Computed values

r²SCAN ΔSCF on r²SCAN+rVV10 geometries predicts that a surface Al atom (bonded to 3 N, and to N of the adsorbate; 0.1 Å above the adsorbate-free surface's top heavy atom; one of 3 alike) beside reacted Hf(NEtMe)4 (split into C9H24HfN3 (on Al and N) and C3H8N (on Al)) on clean AlN(10-10) (coverage 0.59 per nm²) (remark: its lab check passed, but had no case like this; other products may be lower) has a ΔEB(Al 2p3/2) relative to the substrate line of 0.43 eV, an Al 2p3/2 core-level shift excluding final-state screening, relative to the same line of the substrate of 0.39 eV and a ΔBE_final(Al 2p3/2) vs. substrate peak of 0.04 eV. hybrid DFT (HSE06) gives a defect pair of substitutional sulfur on the carbon site and substitutional boron on the silicon site in 4H-SiC (4H polytype, charge 0, spin 1/2, on the hexagonal site of C and the hexagonal site of Si, about Cs symmetry, nucleus: B with 3 C at 1.69 Å and 1 S at 2.09 Å, part of the defect, 3.61 Å from the atom with the most spin) (remark: the cell is far too small for this state; sensitive to the k-mesh; in a test radical the isotropic part was over 25% off the all-electron value) a principal ¹¹B hyperfine coupling constant of smallest magnitude of -0.01 MHz, a boron-11 HFC principal value (second largest in magnitude) of 0.05 MHz, a boron-11 HFC principal value (largest in magnitude) of 0.42 MHz and a core-polarization correction to the ¹¹B Fermi-contact hyperfine coupling of -0.07 MHz. PW6B95-D3(BJ)//ωB97X-D3(BJ) gives the ligand-exchange pathway from TaHI4 + SiH4 to TaH2I3 + SiH3I in the gas phase (remark: not checked against measurements) an activation enthalpy at 298 K relative to the separated reactants on the singlet surface of 71.1 kJ/mol. HSE06 on r²SCAN geometries predicts that an O atom (bonded to 3 In and 1 Zn; 3.37 Å from the defect) at an O vacancy holding one H (charge +1; as H on metal; the missing O was bonded to 1 In, 1 Ga and 1 Zn; nearest metals Ga at 1.8 Å, Zn at 2.0 Å, In at 2.2 Å, In at 3.3 Å and In at 3.7 Å) in amorphous InGaZnO_x (In/Ga/Zn molar ratio 10/1/1) (remark: such values missed their lab check; a learned potential made the glass; the structure isn't a minimum in HSE06) has a C_Q (e²qQ/h) of ¹⁷O of 2.29 MHz. HSE06-D3(BJ)//r²SCAN+rVV10 predicts that the reaction PHC(CH3)3* → PH* + H* + CH2C(CH3)2(g) (β-hydride elimination; the group's β H atom goes to a surface As atom that is bonded to its site) at two bonded surface atoms (Al-PHC(CH3)3 and As-H) on otherwise bare AlAs(110) (1.36 nm² cell) (remark: not checked against measurements; its electronic state is in doubt) has a pre-desorption reaction energy (to adsorbed products) of 2.36 eV and an energy cost of desorbing the gaseous product from the surface of 0.65 eV. HSE06 ΔSCF on r²SCAN geometries predicts that a metal with a share of the trapped electrons at an O vacancy holding one H (charge -1; with two electrons trapped on metals) in amorphous InGaZnO_x (In/Ga/Zn molar ratio 1/3/2) (remark: not checked against measurements; a learned potential made the glass; some sites may ionize in a larger cell; some sites aren't minima in HSE06; some sites include a lasting rearrangement of the glass; most sites are probably less stable than at charge +1) has a 1σ spread of the Ga 2p core-level binding-energy shift over 22 sites where that atom is Ga of 0.33 eV. RPBE predicts that Zn at a Σ = 5 (001) twist boundary in fcc Ir (one solute atom per 0.74 nm²) (remark: only its sign in r2SCAN was checked against measurements) has a Rice-Wang embrittlement energy per solute atom, signed negative for embrittlers and positive for cohesion enhancers, solute not redistributed after cleavage of -0.48 eV. r²SCAN+rVV10 gives an α-In2Se3-type monolayer of AlInSeTe2 (Te-Al-Se-In-Te from the bottom) (relaxed from a polar start, fourfold metal below and sixfold above) (remark: not checked against measurements) an E_VBM(Γ) − E_vac (top side) of -5.627 eV and an energy of the conduction band bottom at M with the top-side vacuum level set to zero of -4.592 eV.